Computed values

With r²SCAN, we obtain for tetragonal Cs4TlBr5 (#79) a static dielectric constant of 7.6.